DFT results

Calculations on SrZnGa3 (I-4m2, tetragonal) with r²SCAN yield a PDOS(E_F) of strontium 4d orbitals per eV per atom of Sr of 0.25, a PDOS(E_F) of zinc 3d orbitals per eV per atom of Zn of 0.011, a PDOS(E_F) of gallium 4s orbitals per eV per atom of Ga of 0.022 and a PDOS(E_F) of gallium 4p orbitals per eV per atom of Ga of 0.25.
Calculations on Ca2Rh4PtB4 (Fmmm, orthorhombic) with r²SCAN yield a PDOS(E_F) of calcium 3d orbitals per eV per atom of Ca of 0.052, a PDOS(E_F) of rhodium 4d orbitals per eV per atom of Rh of 0.11, a PDOS(E_F) of platinum 5d orbitals per eV per atom of Pt of 0.12 and a PDOS(E_F) of boron 2p orbitals per eV per atom of B of 0.075.